* Si(100)-(2×1), with one OH and one H on each dimer, and every OH on the same side of the row, then modified (OH replaced by Cl: 0.8 per nm²), recoil ejection of Cl from the surface, kick along the outward normal to the Cl atom, which has 1 Cl-Si bond to the surface and lies 0.14 Å below the highest atom, 1.18 nm² cell at 0 K: RPBE on r²SCAN geometries (remark: the same calculation in r2SCAN missed its lab check on differences between elements' cohesive energies) frozen-atom removal energy (to take neutral Cl far away with every atom frozen) 3.93 eV